According to HSE06-D3(BJ)//r2SCAN+rVV10, the reaction Ge* + WF6(g) → [1 W in Ge's place, with 2 F adsorbed]* + GeF4(g) at a top Ge atom (originally bonded to 5 O) on uncovered (110) surface of GeO₂ in the rutile structure (1.43 nm² surface cell) (remark: not checked against measurements; sensitive to the slab's thickness) has a reaction energy ΔE of the surface conversion of -0.96 eV. At the HSE06-D3(BJ)//r2SCAN+rVV10 level, the reaction Ti* + 2 In(CH3)3(g) → [2 In in Ti's place, with 2 CH3 adsorbed]* + Ti(CH3)4(g) at a top Ti atom (originally bonded to 5 O) on uncovered (110) surface of TiO₂ in the rutile structure (1.15 nm² surface cell) (remark: not checked against measurements; a state may be metastable; sensitive to the slab's thickness; the new atom lies far from the old one's site) shows a reaction energy ΔE of the surface conversion of 1.33 eV. At the r2SCAN+rVV10 level, the reaction Co* + Ga(CH3)3(g) → [1 Ga in Co's place, with 1 CH3 adsorbed]* + Co(CH3)2(g) at a top Co atom (originally bonded to 5 O) on CoO(100) at zero adsorbate coverage (1.42 nm² surface cell) (remark: not checked against measurements) shows a reaction energy ΔE of the surface conversion of 1.47 eV. At the r2SCAN+rVV10 level, the reaction Sc* + TiF4(g) → [1 Ti in Sc's place, with 1 F adsorbed]* + ScF3(g) at a top Sc atom (originally bonded to 5 O) on bare bixbyite Sc2O3(111) (1.67 nm² cell) (remark: not checked against measurements) shows a reaction energy ΔE of the surface conversion of -0.11 eV. According to HSE06-D3(BJ)//r2SCAN+rVV10, the reaction Al* + GaCl3(g) → [1 Ga in Al's place]* + AlCl3(g) at a top Al atom (originally bonded to 3 O) on clean α-Al₂O₃(0001) surface (1.37 nm² surface cell) (remark: not checked against measurements) has a reaction energy ΔE of the surface conversion of 1.19 eV. At the r2SCAN+rVV10 level, the reaction Ni* + B(CH3)3(g) → [1 B in Ni's place, with 1 CH3 adsorbed]* + Ni(CH3)2(g) at a top Ni atom (originally bonded to 5 O) on NiO(100) at zero adsorbate coverage (1.38 nm² surface cell) (remark: not checked against measurements; another spin state is close in energy) shows a reaction energy ΔE of the surface conversion of 2.49 eV. At the rev-vdW-DF2//r2SCAN+rVV10 level, the reaction Si* + 2 BF3(g) → [2 B in Si's place, with 2 F adsorbed]* + SiF4(g) at a top Si atom (originally bonded to 4 O) on a-SiO₂ with 1.4 free OH/nm² (1.45 nm² surface cell) (remark: not checked against measurements; a state may be metastable; one patch of a glass that a learned potential made; the site is in a strained three-membered ring; the surface is metastable, as it has a lower form) shows a reaction energy ΔE of the surface conversion of -2.26 eV.